CoRu in R-3m, (11-20)-oriented surface, 5.2 Å thin film | PBEsol | work function: 4.6 eV
CoNiSi<sub>4</sub> in P4/mmm, neutral cobalt vacancy, 24-atom cell, chemical potentials of the pure elements | PBE (remark: doubtful: it includes the strain energy of another functional's geometry) | defect formation energy: 2.7 eV
CaF2-type NiSi<sub>2</sub>, (110)-oriented surface, 11.4 Å thin film | PET-OMat-S (machine-learned potential) | surface energy: 1.1 J/m2
BaCu<sub>2</sub>As<sub>2</sub> in I4/mmm, palladium-for-copper substitution, 1 in every 10 substituted | PBEsol | substitution energy: -0.6 eV
Sn<sub>3</sub>PbS<sub>4</sub> in Pm-3m | r2SCAN | volume: 25 Å³/atom
K<sub>4</sub>Zn<sub>3</sub>CdO<sub>6</sub> in P1 | PBE (remark: doubtful: it includes the strain energy of another functional's geometry) | energy of formation: -1.3 eV/atom
tetragonal perovskite BaPbO<sub>3</sub>, (100)-oriented surface, 9.0 Å thin film | PBEsol | mean distance to the nearest neighbour: 2.217 Å | distance between the film's outermost nuclei: 8.182 Å | shortest distance between two atoms: 2.027 Å
KNaLi<sub>2</sub>Te<sub>2</sub> in Pmma, (110)-oriented surface, 7.0 Å thin film | HSE06 | ionization energy: 4.9 eV
SnGeSb<sub>4</sub>Te<sub>8</sub> in P2/m | HSE06@PBE (remark: doubtful: the step to a band edge, which was taken from another method's bands, may not hold here) | calculated smallest direct gap: 0.448 eV
CrOCl in Pmmn, neutral oxygen self-interstitial, 24-atom cell, chemical potentials of the pure elements | rev-vdW-DF2 | defect formation energy: 0.4 eV
In2Ga2PAs3 in R3m, Ge substituting for As (next to 1 Ga and 3 In), 16.7% Ge | PBEsol (remark: doubtful) | net spin moment of the cell: 0.173 μB | largest spin moment on one atom: 0.056 μB
Sc<sub>4</sub>AlInN<sub>6</sub> in Cmmm, neutral aluminum antisite on the scandium site (site 1 of 2), 24-atom cell, chemical potentials of the pure elements | AM05 (remark: doubtful: it includes the strain energy of another functional's geometry) | defect formation energy: 2.2 eV
Ge<sub>2</sub>Si<sub>5</sub> in Cm, neutral germanium vacancy (site 4 of 4), Si-rich case, periodic cell with 42 atoms | PBEsol | defect formation energy: 3.2 eV
VTaNbC<sub>3</sub> in P3m1, zirconium-for-niobium substitution, 1 in every 4 substituted | LDA (remark: doubtful: it includes the strain energy of another functional's geometry) | substitution energy: -0.7 eV
rhombohedral GeSe, neutral selenium vacancy, Ge-rich case, periodic cell with 32 atoms | rev-vdW-DF2 | defect formation energy: 1.6 eV
trigonal Te in P3221, neutral O interstitial, under +1% of biaxial strain in the (0001) plane, 27-atom cell | PBE+D3(BJ) | largest shift of a host atom: 0.426 Å
HfSnS<sub>4</sub> in P-3m1, antimony-for-hafnium substitution, dopant: Sb, 11.1% | PBE+D3(BJ) | lattice constant a: 3.649 Å | lattice constant c: 11.56 Å | mean distance from the doped site to its 6 nearest neighbours: 2.604 Å | change in volume per atom: 0.420 %
Mg2TiSiO6 in R3, B substituting for Si, 1 in 4 | PBEsol | net spin moment of the cell: 1 μB | largest spin moment on one atom: 0.097 μB
ScAlBr<sub>6</sub> in R-3 | PET-OMat-S (machine-learned potential) | bulk modulus: 24 GPa
TaVSb<sub>2</sub>O<sub>10</sub> in Cm | PBEsol | mean distance from Ta to its 6 nearest neighbours: 1.995 Å | mean distance from V to its 6 nearest neighbours: 1.915 Å
ordered Ta<sub>0.5</sub>Nb<sub>0.5</sub>P in Cm, (010)-oriented surface, 6.7 Å thin film | PBE | mean distance to the nearest neighbour: 2.463 Å | distance between the film's outermost nuclei: 5.316 Å | shortest distance between two atoms: 2.404 Å
NiPdGe<sub>2</sub> in Pmn2<sub>1</sub>, (100)-oriented surface, 5.3 Å thin film | r2SCAN | mean distance to the nearest neighbour: 2.357 Å | distance between the film's outermost nuclei: 3.542 Å | shortest distance between two atoms: 2.303 Å
Rh, (110) film, approximately 13 Å thick, with Ag on the outermost Rh sites | PBE | calculated band gap: 0.0 eV
chalcopyrite CuInSe2 in I-42d, (110) surface, 8.3 Å film | PET-OMat-S (machine-learned potential) | surface energy: 0.3 J/m2